Calculations on tetragonal Sr$_{3}$Ti$_{2}$SnO$_{9}$ in P4/mmm, no. 123 (+3% equibiaxial strain in (001)) with DFT (PBE) (remark: doubtful) yield a hole mass (harmonic mean over directions) of 1.264 m_e.
Calculations on trigonal ordered Mg$_{0.25}$Cd$_{0.25}$Zn$_{0.5}$S in P3m1, no. 156 (under uniaxial strain of +1.5% in the [11$\bar{2}$0] direction) with DFT (PBE) yield a mean electron mass of 0.17 m_e.
Calculations on monoclinic Ni$_{4}$PtGe$_{3}$ in Pm, no. 6 with PET-OMat-S (machine-learned potential) yield a lowest optical phonon at the zone centre (negative if imaginary) of 69.06 cm⁻¹.
With rigid-ion Morse (force field), we obtain for BaSrZr2O6 in P4/mmm (-0.75% biaxial strain in the (001) plane) a volume of 14.4 Å³/atom.